Simulation summary

S for Ge in the film (site 8, with 9 Ti as neighbours) at a contact of amorphous Ti0.62(Si,Ge)0.38 on Si0.5Ge0.5, sample 3
functional: DFT-r2SCAN
change in volume relative to the undoped structure: -2.95 Å^3
energy retained once the dopant has been removed: 0.00062 eV
absolute residual volume change after dopant removal: 0.091 Å^3

antimony incorporated on the silicon site surrounded by 2 Ti, 2 Ge and 2 Si (plane 1, site 2) in sample 4 of Si0.5Ge0.5 contacted with amorphous Ti0.33(Si,Ge)0.67
functional: DFT-r2SCAN
change in volume relative to the undoped structure: 9.52 Å^3
energy retained once the dopant has been removed: 0.00067 eV
absolute residual volume change after dopant removal: 0.20 Å^3

amorphous Ti0.50Si0.50 contact on Si (sample 1) with Al in place of the Si atom at site 7 in the film (adjacent to 6 Ti and 2 Si)
functional: DFT-r2SCAN
change in volume relative to the undoped structure: 2.19 Å^3
energy retained once the dopant has been removed: 0.00042 eV
absolute residual volume change after dopant removal: 0.17 Å^3

In_Si at the a-Pt0.50Si0.50/Si contact (plane 3, site 1, 4 Si neighbours, sample 3)
functional: DFT-r2SCAN
change in volume relative to the undoped structure: 6.62 Å^3
energy retained once the dopant has been removed: 0.0028 eV
absolute residual volume change after dopant removal: 0.33 Å^3

In for Si in plane 4 (site 2, with 4 Si as neighbours) at a contact of amorphous Ti0.50Si0.50 on Si, sample 3
functional: DFT-r2SCAN
change in volume relative to the undoped structure: 5.43 Å^3
energy retained once the dopant has been removed: 0.00044 eV
absolute residual volume change after dopant removal: 0.14 Å^3

gallium substituted for germanium on the film side of the interface between amorphous Ti0.50(Si,Ge)0.50 and the Si0.5Ge0.5 substrate (sample 13, site 1, surrounded by 5 Ti and 1 Ge)
functional: DFT-r2SCAN
change in volume relative to the undoped structure: -1.95 Å^3
energy retained once the dopant has been removed: 0.00030 eV
absolute residual volume change after dopant removal: 0.12 Å^3

As for Si in plane 5 (site 1, with 4 Si as neighbours) at a contact of amorphous Ti0.50Si0.50 on Si, sample 11
functional: DFT-r2SCAN
change in volume relative to the undoped structure: 2.31 Å^3
energy retained once the dopant has been removed: 0.00067 eV
absolute residual volume change after dopant removal: 0.079 Å^3

substitutional As on Ge site 12 (7 Ti neighbors) in the amorphous Ti0.50Ge0.50 contact film on Ge (sample 2)
functional: DFT-r2SCAN
change in volume relative to the undoped structure: -0.292 Å^3
energy retained once the dopant has been removed: 0.00045 eV
absolute residual volume change after dopant removal: 0.17 Å^3

Se_Si at the a-Ti0.50Si0.50/Si contact (plane 2, site 1, 4 Si neighbours, sample 14)
functional: DFT-r2SCAN
change in volume relative to the undoped structure: -3.22 Å^3
energy retained once the dopant has been removed: 0.00020 eV
absolute residual volume change after dopant removal: 0.12 Å^3

S for Si in the film (site 1, with 2 Ti and 3 Si as neighbours) at a contact of amorphous Ti0.50Si0.50 on Si, wide sample 3
functional: DFT-r2SCAN
change in volume relative to the undoped structure: 6.62 Å^3
energy retained once the dopant has been removed: 0.0013 eV
absolute residual volume change after dopant removal: 0.0048 Å^3

As_Ge at the a-Ti0.50(Si,Ge)0.50/Si0.5Ge0.5 contact (plane 5, site 3, 2 Ge + 2 Si neighbours, sample 22)
functional: DFT-r2SCAN
change in volume relative to the undoped structure: 1.71 Å^3
energy retained once the dopant has been removed: 0.00079 eV
absolute residual volume change after dopant removal: 0.40 Å^3

C substituting for Si in atomic plane 4 of the interface between amorphous Ti0.62(Si,Ge)0.38 and Si0.5Ge0.5 (site 1, coordinated by 2 Ge and 2 Si, sample 3)
functional: DFT-r2SCAN
change in volume relative to the undoped structure: -14.7 Å^3
energy retained once the dopant has been removed: 0.00089 eV
absolute residual volume change after dopant removal: 0.021 Å^3

Ga for Si in the film (site 8, with 7 Ti and 2 Si as neighbours) at a contact of amorphous Ti0.50Si0.50 on Si, sample 15
functional: DFT-r2SCAN
change in volume relative to the undoped structure: 2.46 Å^3
energy retained once the dopant has been removed: 0.0026 eV
absolute residual volume change after dopant removal: 0.16 Å^3

antimony replacing silicon at site 3 (surrounded by 1 Mo and 4 Si) in atomic plane 2 of sample 1 of an amorphous Mo0.33Si0.67 contact on silicon
functional: DFT-r2SCAN
change in volume relative to the undoped structure: 6.09 Å^3
energy retained once the dopant has been removed: 0.0024 eV
absolute residual volume change after dopant removal: 0.15 Å^3

Sn_Si at the a-Ti0.33Si0.67/Si contact (plane 5, site 4, 4 Si neighbours, sample 4)
functional: DFT-r2SCAN
change in volume relative to the undoped structure: 6.79 Å^3
energy retained once the dopant has been removed: 0.00010 eV
absolute residual volume change after dopant removal: 0.094 Å^3

Al_Ge at the a-Ti0.50(Si,Ge)0.50/Si0.5Ge0.5 contact (plane 5, site 3, 3 Ge + 1 Si neighbours, sample 9)
functional: DFT-r2SCAN
change in volume relative to the undoped structure: -2.25 Å^3
energy retained once the dopant has been removed: 0.00082 eV
absolute residual volume change after dopant removal: 0.32 Å^3